| Compound | Symmetry | System | Method | Remark | Defect formation energy [eV] |
|---|---|---|---|---|---|
| CdS3Se3Zn5 | R3 | neutral sulfur vacancy (V(S)) (site 1 of 3), 24-atom simulation cell, with respect to the elemental phases | AM05 | doubtful: it includes the strain energy of another functional's geometry | 3.51 |